the transition state of the gas-phase protolysis Ru(EtCp)2 + CH3OH → Ru(CH3O)(EtCp) + EtCpH, singlet path; EtCpH: 1-ethylcyclopentadiene / ωB97X-D3(BJ) / magnitude of the imaginary frequency 994 cm-1 / total Hirshfeld charge on the first reactant's atoms 0.16 e
Si(111), with one H on each top Si atom, etch step (*Si)SiBr3 + HF(g) + H2O(g) → *SiH + H2O(g) + SiBr3F(g) (HF breaking the last Si-Si back bond, with H2O as the proton's relay), 1.15 nm² cell / rev-vdW-DF2//r2SCAN+rVV10 (remark: r2SCAN+rVV10 missed its lab check on barriers; a higher saddle may lie on the way; the saddle covers only a later part of the step) / activation barrier (from the adsorbed state) 1.88 eV / transition-state energy (relative to the separated reactants) 1.17 eV
monoclinic P21/c ZrO2 with 6.25% cation-site Y doping and 1.56% of O sites vacant for charge compensation, σ = 0, single SQS configuration, Zr30Y2O63 / r2SCAN+rVV10 / mean Born effective charge of Y 3.93 e / mean Born effective charge of Zr 5.26 e / mean Born effective charge of O -2.63 e
NH3-assisted Si-O hydrolysis step in aqueous etching of SiO2 (modeled by the Si(OH)F2-OSiH3 cluster), plus 3 explicit H2O, etchant conc. 1 M, proceeding associatively / LC-ωPBE-D3(BJ)/SMD//B3LYP-D4 (remark: this method missed its lab check) / Gibbs energy of the reactant complex relative to the separated reactants (25 °C) -7.4 kJ/mol / Gibbs energy of the first transition state relative to the separated reactants (Si-O forms and H transfer, 25 °C) 37.2 kJ/mol / Gibbs energy of the intermediate relative to the separated reactants (adduct, 25 °C) -21.0 kJ/mol / Gibbs energy of the second transition state relative to the separated reactants (Si-O breaks, 25 °C) 43.6 kJ/mol / Gibbs energy of the product complex relative to the separated reactants (25 °C) 5.0 kJ/mol
Ru(0001) with 1 ML of H in fcc sites, O atom (bonded to 2 O, and to Ru of the surface) of intact adsorbed O3, surface coverage 0.99 nm⁻² / RPBE ΔSCF on r2SCAN+rVV10 geometries (remark: at best metastable, as a reacted form is lower; a bond of the surface opens) / core-level O 1s binding energy (from the Fermi level, calibrated to one measured line) 533.10 eV
bare RuAl(110), I atom (bonded to Ti, and to Ru of the surface) of intact adsorbed TiI4, coverage 1.00 per nm² / PBEsol ΔSCF on r2SCAN+rVV10 geometries (remark: not checked against measurements; partly dissociated, with a bond stretched by over 18%; at best metastable, as a reacted form is lower) / core-level I 3d5/2 binding-energy shift (relative to I bonded to Ti in gaseous titanium tetraiodide, after adding the adsorbate-free surface's work function) -1.79 eV
an extra Mo atom in amorphous Si2N2O, charge +2, Fermi level at mid-gap, mean over cells' lowest sites / DD-PBE0 on r2SCAN geometries (remark: not checked against measurements; a learned potential made the glass; the guest binds to a flaw of the glass in some cells) / solution energy (against a free Mo atom) -1.47 eV
single hydrogen atom at an oxygen vacancy site in amorphous In-Ga-Zn oxide, cation ratio In:Ga:Zn = 3:2:1, H attached to Ga at a distance of 1.60 Å, q = +1, no O closer to H than the one at 2.81 Å / DFT (r2SCAN) (remark: a learned potential made the glass; this method's wavenumbers just missed their lab check) / highest harmonic wavenumber of H 1668 cm-1 / Bader charge of H -0.45 e